First-principles data

crystal & space group & functional & formation energy per atom [eV atom⁻¹] \\
\hline
Ag2InGaSe4 & I-4 & DFT-HSE06 & -0.57 \\